formula	symmetry	system	method	remark	result	experimental value
monoclinic Na<sub>3</sub>Li<sub>2</sub>ReO<sub>6</sub>	C2	-	DFT (PBEsol)	-	average nearest-neighbor distance around Na (CN = 4) 2.305 Å; average nearest-neighbor distance around Li (CN = 4) 2.115 Å	-
trigonal MgSiN<sub>2</sub> (magnesium silicon nitride)	P3m1	-	r2SCAN+D3(BJ)-ATM	-	V/N 10.7 Å³ per atom	-
rhombohedral SrCaIr<sub>3</sub>O<sub>8</sub>	R3m	-	DFT (PBEsol)	-	theoretical density 7.959 g/cm3; mean NN distance 2.057 Å; a-axis length 6.300 Å; c-axis lattice parameter 15.16 Å; average nearest-neighbor distance around Ca (CN = 6) 2.365 Å; average nearest-neighbor distance around Sr (CN = 6) 2.441 Å	-
monoclinic AgCuAl	C2/m	-	PET-OMat-S (machine-learned potential)	without LO-TO splitting	highest optical phonon frequency at Γ 320 cm^-1	-
cubic Li<sub>3</sub>TlTe<sub>3</sub>	Pm-3m	Tl-site Hg (Hg<sub>Tl</sub>), on 1 of 4 sublattice sites	DFT (PBEsol)	doubtful: the average over energy may be far from the value at the Fermi level itself, and can even change the other way	electronic density of states near the Fermi level (within about 0.4 eV) 0.372 states/eV per atom	-
rhombohedral GaAlPSb	R3m	Al-site Mg (Mg<sub>Al</sub>), on 1 of 7 sublattice sites	PBEsol+D3	-	calculated largest spacing between adjacent energy levels near the Fermi level 0.354 eV; calculated occupied-unoccupied gap 0.000 eV	-
wurtzite indium mononitride	P6<sub>3</sub>mc	(10-10) surface plane, 15.3 Å thick	DFT (PBEsol)	-	surface energy σ 1.37 J m⁻²	-
cubic Li<sub>3</sub>As (trilithium arsenide)	Fm-3m	(110) surface plane, 6.5 Å thick	PBE+D3(BJ)	-	ionization energy 4.16 eV	-
GaS (gallium monosulfide)	-	two-dimensional crystal	DFT (PBE)	-	a-axis length 3.643 Å; mean NN distance 2.372 Å; distance between the outermost atomic planes 4.670 Å; average nearest-neighbor distance around S (CN = 3) 2.372 Å	-
alpha-quartz silicon(IV) oxide	-	(0001) surface plane, 9.1 Å thick	r2SCAN meta-GGA	-	ionization energy 8.70 eV	SiO2 (amorphous): ionisation energy 9.4 eV
CsCl-type cobalt monoaluminide	-	(110) surface plane, 6.0 Å thick	r2SCAN meta-GGA	-	electronic density of states near the Fermi level (within about 0.2 eV) 0.728 states/eV per atom	-
orthorhombic Ti<sub>4</sub>Si<sub>3</sub>Ge	Fmmm	-	PET-MAD-S 1.6 (machine-learned potential)	-	arithmetic mean of the Voigt and Reuss shear moduli 49.49 GPa; polycrystalline Young's modulus (Hill) 131.8 GPa; Poisson's ratio (Voigt–Reuss–Hill average) 0.331	-
monoclinic Co<sub>2</sub>Ag<sub>2</sub>SiGe<sub>3</sub>	Pm	-	r2SCAN+rVV10	-	electronic density of states near the Fermi level (within about 0.4 eV) 0.407 states/eV per atom	-
rhombohedral Ti<sub>2</sub>Mo<sub>2</sub>C<sub>3</sub>	R3m	neutral C vacancy (V<sub>C</sub>) (site 2 of 3), 28-atom simulation cell, with respect to the elemental phases	DFT-LDA	doubtful: it includes the strain energy of another functional's geometry	formation energy 1.62 eV	-
monoclinic SbNbSe<sub>4</sub>	P2/m	two-dimensional crystal, 3 layers thick	DFT (PBE)	-	electron work function 5.27 eV	-
TaWS4	Cm	sheet, 2 layers	rev-vdW-DF2	-	energy of cleavage 0.53 J m⁻²	-
zinc-blende ZrC	F-43m	neutral Zr interstitial, 32-atom cell, C-rich	DFT (PBE)	-	formation energy 4.04 eV	-
monoclinic HfMoAs<sub>4</sub>	Cm	-	DFT (PBEsol)	-	a-axis length 9.327 Å; b 3.354 Å; c-axis lattice parameter 7.838 Å; theoretical density 8.893 g/cm3; mean NN distance 2.593 Å; β angle of the conventional unit cell 119.0 deg	-
Ga2TeSe	P63mc	sheet, 2 layers	HSE06@PBE	doubtful	ionization energy 5.20 eV	-
orthorhombic RuNi<sub>3</sub>	Pmmn	(100) surface plane, 8.2 Å thick	DFT (PBE)	-	electronic density of states near the Fermi level (within about 0.2 eV) 1.731 states/eV per atom	-
monoclinic MoSeTe	P2<sub>1</sub>/m	two-dimensional crystal, 5 layers thick	DFT-LDA	-	electron work function 4.94 eV	-
monoclinic Sr<sub>4</sub>MgZnB<sub>4</sub>O<sub>12</sub>	C2/m	-	DFT (PBE)	-	polycrystalline shear wave velocity 3.294 km s⁻¹; Debye temperature (elastic) 480.6 K	-
Fe2Co5	C2/m	(100) surface, 7.9 Å film	DFT (PBE)	-	mean NN distance 2.417 Å; height difference between the highest and lowest nuclei in the film 6.940 Å; shortest interatomic distance d<sub>min</sub> 2.361 Å	-
TaTiSi<sub>2</sub>	-	(100) slab, about 7 Å thick, orientation given in the ordered crystal's axes, with zirconium in place of the outermost titanium	DFT (PBE)	-	electron work function 3.93 eV	-
tetragonal RbKCl<sub>2</sub>	P4/mmm	(110) surface plane, 9.4 Å thick	HSEsol	-	CBM depth below vacuum 0.96 eV	-
orthorhombic TaW<sub>2</sub>Si<sub>6</sub>	Fmmm	neutral W vacancy (V<sub>W</sub>), 27-atom simulation cell, with respect to the elemental phases	PET-MAD-S 1.6 (machine-learned potential)	-	formation energy 3.92 eV	-
B1 hafnium(IV) carbide	-	(001) surface plane, 11.5 Å thick	DFT (PBE)	-	surface energy σ 1.92 J m⁻²	HfC (phase not stated): mean surface energy 2.13 J/m² (1723 K, multiphase equilibrium)
monoclinic HfZrNb<sub>2</sub>O<sub>8</sub>	Pm	neutral O vacancy (V<sub>O</sub>) (next to 3 Nb and 1 Zr), 24-atom simulation cell, with respect to the elemental phases	DFT-LDA	doubtful: it includes the strain energy of another functional's geometry	formation energy 5.96 eV	-
rock-salt TiN	Fm-3m	neutral H interstitial, 32-atom cell	DFT (PBE)	-	electronic density of states near the Fermi level (within about 0.4 eV) 0.409 states/eV per atom	-
orthorhombic Pt<sub>2</sub>GeSi	Pmma	(100) surface plane, 5.0 Å thick	DFT-LDA	-	electron work function 5.08 eV	-
tetragonal FePd<sub>3</sub>Cu<sub>3</sub>Al	P-4m2	-	MS2	-	electronic density of states near the Fermi level (within about 0.4 eV) 0.475 states/eV per atom; degree of spin polarisation around E<sub>F</sub> -46.64 %; maximum site-projected spin moment 3.239 μ_B	-
rhombohedral Cd<sub>3</sub>Hg<sub>2</sub>Se<sub>2</sub>Te<sub>3</sub>	R3m	-	PET-OMat-S (machine-learned potential)	-	arithmetic mean of the Voigt and Reuss shear moduli 13.89 GPa; polycrystalline Young's modulus (Hill) 37.01 GPa; C<sub>11</sub> 59.45 GPa; C<sub>12</sub> 26.80 GPa; C<sub>13</sub> 24.14 GPa; C<sub>33</sub> 62.53 GPa	-